With r2SCAN meta-GGA, we obtain for AgZn4 in Immm an optical reflectivity R at 450 nm of 77 %, an optical reflectivity R at 550 nm of 82 %, an optical reflectivity R at 633 nm of 84 % and an optical reflectivity R at 650 nm of 84 %.